Q: What does r2SCAN+SOC give for Sc on the Ti site in 1T-titanium(IV) telluride (space group P-3m1, trigonal) (1 of 9 replaced) (remark: doubtful: it includes the strain energy of another functional's geometry)?
A: The substitutional energy is -1.01 eV.

Q: What does DFT (LDA) give for a (11-20)-oriented surface of rhombohedral BiKSTe (space group R3m, rhombohedral) (8.6 Å thin film)?
A: The conduction band minimum below the vacuum level is 2.90 eV.

Q: What does MACE-MPA-0 (machine-learned potential) give for a neutral Bi-site vacancy in hexagonal BiC2GaSc4 (space group P-6m2, hexagonal) (32-atom simulation cell, with respect to the elemental phases)?
A: The E_f is 1.35 eV.

Task: estimate the hybrid DFT (HSE06) result for a (110)-oriented surface of monoclinic AsIrTe (space group P21/c, monoclinic) (13.1 Å thin film) (remark: doubtful: it includes the strain energy of another functional's geometry).
Answer: surface energy 1.60 J/m²

Task: estimate the HSE12s result for Ti on the Mn site (6-fold site) in tetragonal Mn5NiS8 (space group I-4m2, tetragonal) (1 of 10 replaced).
Answer: total spin magnetic moment of the cell 15 μB and highest spin magnetic moment among all atomic sites 4.174 μB

Task: estimate the AM05 result for Se on the S site in trigonal Pb2SSnTe2 (space group P-3m1, trigonal) (1 of 4 replaced) (remark: doubtful: it includes the strain energy of another functional's geometry).
Answer: substitutional energy -0.14 eV

Task: estimate the rVV10 result for monoclinic Ca2Mn3O16Re (space group Cm, monoclinic).
Answer: bulk modulus B 25 GPa

Q: What does DFT-PBEsol give for Pb on the Ga site in tetragonal CaGaZn3 (space group I4mm, tetragonal) (1 of 5 replaced)?
A: The mean density of states in a window of roughly ±0.4 eV centred on E_F is 0.389 states/eV per atom.

Q: What does DFT (r2SCAN) give for tetragonal FeHf4Ir3 (space group I4/mmm, tetragonal)?
A: The length of lattice vector a is 4.619 Å and the unit cell dimension c is 12.82 Å.

Task: estimate the r2SCAN+rVV10 result for tetragonal HfO6Pb2Ru (space group I4/m, tetragonal).
Answer: mean density of states in a window of roughly ±0.4 eV centred on E_F 0.259 states/eV per atom, spin polarization near E_F -98.95 % and highest spin magnetic moment among all atomic sites 1.235 μB

Task: estimate the hybrid DFT (HSE06) result for CuPtSb (space group F-43m) (remark: doubtful: it includes the strain energy of another functional's geometry).
Answer: E_form -0.35 eV atom⁻¹

Q: What does DFT-PBEsol give for InGa2Al2N5 (space group I4mm)?
A: The Debye characteristic temperature from elastic data is 710.4 K.